{"formula": "Hg3SSe2", "sg": "Cmc21", "case": "(100) surface, 19.2 Å film", "xc": "DFT-PBEsol", "ionization potential (IP) [eV]": 5.28}
{"formula": "MgSbSe2I", "sg": "C2/m", "case": "(100)-oriented surface, 19.8 Å film", "xc": "HSEsol", "ionization potential (IP) [eV]": 5.93}
{"formula": "Cs2ScCoBr6", "sg": "P-3m1", "case": "(10-10)-oriented surface, 6.6 Å film", "xc": "DFT-HSE06", "ionization potential (IP) [eV]": 4.05}
{"formula": "FrLuSe2", "sg": "R-3m", "case": "(11-20)-oriented surface, 8.2 Å film", "xc": "DFT-PBEsol", "ionization potential (IP) [eV]": 4.20}
{"formula": "BaO", "case": "(10-10)-cut slab, about 8 Å thick, with Ca for the outermost Ba", "xc": "PBEsol+SOC", "ionization potential (IP) [eV]": 3.66}
{"formula": "Ga6Te4SeS", "sg": "Cm", "case": "2D sheet, 2 layers", "xc": "DFT (LDA)", "remark": "doubtful", "ionization potential (IP) [eV]": 5.50}
{"formula": "Ga3N2P", "sg": "Imm2", "case": "(100)-oriented surface, 8.5 Å film", "xc": "DFT-PBEsol", "ionization potential (IP) [eV]": 5.46}
{"formula": "YSiTe3", "sg": "P-31m", "case": "2D sheet, 3 layers", "xc": "HISS", "ionization potential (IP) [eV]": 6.44}
{"formula": "GaBNP", "case": "neutral gallium-on-boron antisite in a sheet, 32-atom cell", "xc": "PBEsol+D3", "remark": "doubtful", "ionization potential (IP) [eV]": 5.36}
{"formula": "Hf2PtSe4Te2", "case": "2D sheet", "xc": "MS-B86bl", "remark": "doubtful", "ionization potential (IP) [eV]": 4.70}
{"formula": "NpO2", "sg": "Fm-3m", "case": "(110) surface, 5.6 Å film", "xc": "DFT-r2SCAN", "ionization potential (IP) [eV]": 2.72}
{"formula": "NaFeGe2O6", "sg": "C2/c", "case": "(001)-oriented surface, 5.3 Å film", "xc": "WC", "remark": "not the ground state", "ionization potential (IP) [eV]": 6.32}